First-principles data

Crystal	Symmetry	Theory	Computed bandgap [eV]
TlCu(SeO4)(OH)	P2_1/m	r2SCAN+rVV10	1.53
CsUO2(NO3)3	R-3c	r2SCAN meta-GGA	3.08
Cs3YF6	I4/mmm	r2SCAN meta-GGA	6.09
Ba4In2Te2Se5	P4/mbm	r2SCAN+rVV10	2.18